First-principles data

underdense amorphous InGaZnO4 of density 5.24 g/cm³, O vacancy holding one H (charge 0; as H on metal; the missing O was bonded to 2 In and 1 Zn; nearest metals In at 1.8 Å, In at 1.9 Å, Zn at 2.2 Å, Zn at 2.5 Å and In at 3.5 Å); r²SCAN (remark: not checked against measurements; a learned potential made the glass; this form is never the stable one in HSE06); square root of the second central moment of the full EPR spectrum due to In, Ga and H hyperfine interactions: 284.3 mT; standard deviation of the full EPR spectrum due to In, Ga and H hyperfine splittings excluding the largest-contributing nucleus: 65.1 mT; spin delocalization (participation ratio, fraction of the ~170-atom cell): 0.055